Simulation summary

cubic PtAlGe (space group F-43m) by r²SCAN → E_f -0.69 eV atom⁻¹